Calculated properties

With DFT-r2SCAN, we obtain for the HfZrC(101) surface (Imma, No. 74) a surface energy of 2.37 J/m2.
With r²SCAN+U, we obtain for LiTaO2 (P63/mmc) a volume of 9.5 Å³/atom.
With evGW0, we obtain for chalcopyrite BeSiAs<sub>2</sub> (I-42d, No. 122) a calculated band gap of 1.97 eV.
Calculations on NdCu2Si2 (I4/mmm) with DFT-r2SCAN (remark: 4f moments left out) yield a magnetic moment of 0.00 μB/atom.
Calculations on In<sub>2</sub>SnBr<sub>6</sub> (R3, No. 146) with DFT-HSE06 yield a calculated least direct gap of 3.22 eV.
With DFT-r2SCAN, we obtain for Fe<sub>13</sub>Co<sub>3</sub> (P4/mmm, No. 123) a magnetic moment of 2.48 μB/atom.
With DFT-r2SCAN, we obtain for Zn4Te3S (P-43m) a volume of 26.1 Å³/atom.
With r²SCAN+rVV10, we obtain for La<sub>5</sub>Te<sub>5</sub>S<sub>2</sub> (C2/m, No. 12) a formation energy of -2.04 eV/atom.